DFT results

Formula  System  Functional  Remark  Result
Cu₂O(100) with bridging OH at an areal density of 5.6/nm², standing in for copper's native oxide  reaction O-[C4H12NSi]* + HfCl4 → O-HfCl3* + [C4H12NSi]Cl at a full inhibitor layer of bis(dimethylamino)dimethylsilane (bound by SiMe2(NMe2)2 + H* → SiC4H12N* + C2H7N; 1.4 per nm²), less one molecule per cell,, 1.43 nm² supercell, gas pressure 10 Pa  transition-state theory on r2SCAN+rVV10  not checked against measurements; with estimated vibrations  log10 of the first-order pre-exponential factor for reaction of the adsorbed species in s⁻¹ at 250 °C 13.1
amorphous Al₂O₃ film surface with an areal OH density of 7.2/nm²  reaction Mo(MeCp)(CO)2(NO) → Mo(MeCp)(CO)(NO)* + CO (Mo(MeCp)(CO)2(NO) = dicarbonyl(methylcyclopentadienyl)(nitrosyl)molybdenum) at a full inhibitor layer of acetylacetone (enol) (bound by Hacac + OH* → C5H7O2* + H2O; 3.6 per nm²), 1.11 nm² supercell, gas pressure 10 Pa  transition-state theory on r2SCAN+rVV10  not checked against measurements; a surface atom is drawn up, over an unknown barrier; an unconfirmed saddle; one patch of a glass that a learned potential made; the slab has a lower form; with estimated vibrations  log10 of the first-order pre-exponential factor for reaction of the adsorbed species in s⁻¹ at 250 °C 11.3; log10 of the forward rate constant from the adsorbed state (s⁻¹) at 250 °C -12.9
amorphous HfO₂ film surface with an areal OH density of 6.7/nm²  reaction [CH3S]* + Hf(NMe2)4 → NMe2* + [CH3S]Hf(NMe2)3 (Hf(NMe2)4 = tetrakis(dimethylamido)hafnium) at a full inhibitor layer of methanethiol (bound by MeSH + OH* → CH3S* + H2O; 3.3 per nm²), less one molecule per cell,, 1.19 nm² supercell, gas pressure 10 Pa  transition-state theory on r2SCAN+rVV10  not checked against measurements; from a constrained structure, not a true saddle; one patch of a glass that a learned potential made; the products lie above the transition state; with estimated vibrations  log10 of the first-order pre-exponential factor for reaction of the adsorbed species in s⁻¹ at 250 °C 12.2; log10 of the forward rate constant from the adsorbed state (s⁻¹) at 250 °C 6.9
amorphous SiO₂ film surface with an areal OH density of 4.1/nm²  reaction O-[C4H12NSi]* + MoF6 → O-MoF5* + [C4H12NSi]F at a full inhibitor layer of bis(dimethylamino)dimethylsilane (bound by SiMe2(NMe2)2 + H* → SiC4H12N* + C2H7N; 2.1 per nm²), 1.45 nm² supercell, gas pressure 10 Pa  transition-state theory on r2SCAN+rVV10  not checked against measurements; one patch of a glass that a learned potential made; the slab has a lower form; with estimated vibrations  log10 of the first-order pre-exponential factor for reaction of the adsorbed species in s⁻¹ at 400 °C 10.9; log10 of the forward rate constant from the adsorbed state (s⁻¹) at 400 °C -2.5
bare W(110)  reaction Ru(EtCp)2 → Ru(EtCp)* + EtCp* (Ru(EtCp)2 = bis(ethylcyclopentadienyl)ruthenium) at a full inhibitor layer of butanethiol (bound by BuSH → C4H9* + S* + ½ H2; 2.7 per nm²), 1.48 nm² cell, gas at 10 Pa  transition-state theory on r2SCAN+rVV10  not checked against measurements; a structure isn't fully relaxed; from a constrained structure, not a true saddle; the inhibitors move aside, over an unknown barrier; with estimated vibrations  log10 of the first-order pre-exponential factor for reaction of the adsorbed species in s⁻¹ at 250 °C 12.6; log10 of the forward rate constant from the adsorbed state (s⁻¹) at 250 °C -27.5
clean TiN(100) surface  reaction [C2F3O2]* + MoCl5 → Cl* + [C2F3O2]MoCl4* at a full inhibitor layer of CF3COOH (bound by CF3COOH → C2O2F3* + ½ H2; 5.6 per nm²), less one molecule per cell,, 1.78 nm² supercell, gas pressure 10 Pa  transition-state theory on r2SCAN+rVV10  not checked against measurements; from a constrained structure, not a true saddle; with estimated vibrations  log10 of the first-order pre-exponential factor for reaction of the adsorbed species in s⁻¹ at 400 °C 10.8; log10 of the forward rate constant from the adsorbed state (s⁻¹) at 400 °C -2.4
clean Ru(0001) surface  reaction [C2H3O2]* + Hf(NEtMe)4 → NEtMe* + [C2H3O2]Hf(NEtMe)3* (Hf(NEtMe)4 = tetrakis(ethylmethylamido)hafnium) at a full inhibitor layer of acetic acid (bound by AcOH → C2H3O2* + ½ H2; 7.6 per nm²), 1.57 nm² supercell, gas pressure 10 Pa  transition-state theory on r2SCAN+rVV10  not checked against measurements; a surface atom is drawn up, over an unknown barrier; from a constrained structure, not a true saddle; with estimated vibrations  log10 of the first-order pre-exponential factor for reaction of the adsorbed species in s⁻¹ at 250 °C 9.7; log10 of the forward rate constant from the adsorbed state (s⁻¹) at 250 °C -50.6
OH-covered wurtzite CoO(0001) (5.7 bridging OH/nm²) as a model for the native oxide on Co  reaction [C2H3O2]* + Ru(tmm)(CO)3 → [C2H3O2]Ru(tmm)(CO)2* + CO (Ru(tmm)(CO)3 = tricarbonyl(trimethylenemethane)ruthenium) at a full inhibitor layer of acetic acid (bound by AcOH + OH* → C2H3O2* + H2O; 5.7 per nm²), less one molecule per cell,, 1.40 nm² supercell, gas pressure 10 Pa  transition-state theory on r2SCAN+rVV10  not checked against measurements; an unconfirmed saddle; with estimated vibrations  log10 of the first-order pre-exponential factor for reaction of the adsorbed species in s⁻¹ at 250 °C 12.4; log10 of the forward rate constant from the adsorbed state (s⁻¹) at 250 °C -14.9
bare Mo(110)  reaction [C4H9O3P]H* + Mo(NtBu)2(NMe2)2 → [C4H9O3P]Mo(NtBu)2(NMe2)* + HNMe2 (Mo(NtBu)2(NMe2)2 = bis(tert-butylimido)bis(dimethylamido)molybdenum) at a full inhibitor layer of butylphosphonic acid (bound by BuPO3H2 → PC4H10O3* + ½ H2; 5.9 per nm²), 1.54 nm² cell, gas at 10 Pa  transition-state theory on r2SCAN+rVV10  not checked against measurements; from a constrained structure, not a true saddle; with estimated vibrations  log10 of the first-order pre-exponential factor for reaction of the adsorbed species in s⁻¹ at 250 °C 9.5; log10 of the forward rate constant from the adsorbed state (s⁻¹) at 250 °C -50.3
hydroxylated m-ZrO₂(1̄11) with 4.5 bridging OH/nm²  reaction O-H* + Ru(tmm)(CO)3 → O-Ru(CO)3(tmm·H)* (Ru(tmm)(CO)3 = tricarbonyl(trimethylenemethane)ruthenium) at a full inhibitor layer of bis(dimethylamino)dimethylsilane (bound by SiMe2(NMe2)2 + H* → SiC4H12N* + C2H7N; 2.3 per nm²), less one molecule per cell,, 1.33 nm² supercell, gas pressure 10 Pa  transition-state theory on r2SCAN+rVV10  not checked against measurements; with estimated vibrations  log10 of the first-order pre-exponential factor for reaction of the adsorbed species in s⁻¹ at 250 °C 12.9; log10 of the forward rate constant from the adsorbed state (s⁻¹) at 250 °C 0.1
Si0.5Ge0.5(100)-(2×1), with one H on each dimer atom  reaction Si-H* + Si2H6 → Si-SiH2(SiH3)* + H2, 1.22 nm² cell, gas at 10 Pa  transition-state theory on r2SCAN+rVV10  this method missed its lab check on sticking probabilities; one random arrangement of the alloy; other bonds change too; with estimated vibrations  log10 of the first-order pre-exponential factor for reaction of the adsorbed species in s⁻¹ at 250 °C 12.4; log10 of the forward rate constant from the adsorbed state (s⁻¹) at 250 °C -8.9
amorphous Si3N4 with 4.3 NH2 and 4.3 NH per nm²  reaction N-H* + Ru(tmm)(CO)3 → N-Ru(CO)3(tmm·H)* (Ru(tmm)(CO)3 = tricarbonyl(trimethylenemethane)ruthenium) at a full inhibitor layer of CF3COOH (bound by CF3COOH + NH2* → C2O2F3* + NH3; 3.4 per nm²), 1.16 nm² cell, gas at 10 Pa  transition-state theory on r2SCAN+rVV10  not checked against measurements; from a constrained structure, not a true saddle; its edge-sharing tetrahedra may be unusually reactive; one patch of a glass that a learned potential made; the slab has a lower form; the true top may be higher; with estimated vibrations  log10 of the first-order pre-exponential factor for reaction of the adsorbed species in s⁻¹ at 250 °C 13.2; log10 of the forward rate constant from the adsorbed state (s⁻¹) at 250 °C -6.8
amorphous TiO₂ film surface with an areal OH density of 4.1/nm²  reaction O-[C5H13O2Si]* + Hf(NMe2)4 → O-Hf(NMe2)3* + [C5H13O2Si]NMe2 (Hf(NMe2)4 = tetrakis(dimethylamido)hafnium) at a full inhibitor layer of trimethoxy(propyl)silane (bound by Si(nPr)(OMe)3 + H* → SiC5H13O2* + CH4O; 2.0 per nm²), 1.46 nm² supercell, gas pressure 10 Pa  transition-state theory on r2SCAN+rVV10  not checked against measurements; from a constrained structure, not a true saddle; one patch of a glass that a learned potential made; with estimated vibrations  log10 of the first-order pre-exponential factor for reaction of the adsorbed species in s⁻¹ at 250 °C 9.2; log10 of the forward rate constant from the adsorbed state (s⁻¹) at 250 °C 1.2
clean Co(0001) surface  reaction MoO2Cl2 → MoOCl2* + O* at a full inhibitor layer of (dimethylamino)trimethylsilane (bound by SiMe3(NMe2) → SiC5H14N* + ½ H2; 2.0 per nm²), less one molecule per cell,, 1.47 nm² supercell, gas pressure 10 Pa  transition-state theory on r2SCAN+rVV10  not checked against measurements; with estimated vibrations  log10 of the first-order pre-exponential factor for reaction of the adsorbed species in s⁻¹ at 400 °C 13.2; log10 of the forward rate constant from the adsorbed state (s⁻¹) at 400 °C 9.1
OH-terminated disordered RuO₂ layer on Ru(0001) at 3.8 OH/nm², modelling native ruthenium oxide  reaction Ru(tmm)(CO)3 → Ru(tmm)(CO)2* + CO (Ru(tmm)(CO)3 = tricarbonyl(trimethylenemethane)ruthenium) at a full inhibitor layer of bis(dimethylamino)dimethylsilane (bound by SiMe2(NMe2)2 + H* → SiC4H12N* + C2H7N; 1.9 per nm²), less one molecule per cell,, 1.57 nm² supercell, gas pressure 10 Pa  transition-state theory on r2SCAN+rVV10  not checked against measurements; an unconfirmed saddle; one patch of a glass that a learned potential made; with estimated vibrations  log10 of the first-order pre-exponential factor for reaction of the adsorbed species in s⁻¹ at 250 °C 12.4; log10 of the forward rate constant from the adsorbed state (s⁻¹) at 250 °C -3.6
AlN(0001) with θ(NH₂) = 0.75 and θ(NH₃) = 0.25 per top-layer Al atom  reaction N-H* + HfCp(OMe)3 → N-Hf(OMe)3* + CpH (HfCp(OMe)3 = (cyclopentadienyl)trimethoxohafnium), 1.00 nm² supercell, gas pressure 10 Pa  transition-state theory on r2SCAN+rVV10  this method missed its lab check on sticking probabilities; a lower path may exist; the polar slab has an unscreened field; with estimated vibrations  log10 of the first-order pre-exponential factor for reaction of the adsorbed species in s⁻¹ at 250 °C 11.2; log10 of the forward rate constant from the adsorbed state (s⁻¹) at 250 °C -5.0
clean Cu(111) surface  reaction [C2F3O2]* + HfCl4 → Cl* + [C2F3O2]HfCl3* at a full inhibitor layer of CF3COOH (bound by CF3COOH → C2O2F3* + ½ H2; 6.1 per nm²), less one molecule per cell,, 1.48 nm² supercell, gas pressure 10 Pa  transition-state theory on r2SCAN+rVV10  not checked against measurements; from a constrained structure, not a true saddle; the top may be a constrained point on the way into the layer; with estimated vibrations  log10 of the first-order pre-exponential factor for reaction of the adsorbed species in s⁻¹ at 250 °C 13.6; log10 of the forward rate constant from the adsorbed state (s⁻¹) at 250 °C 9.5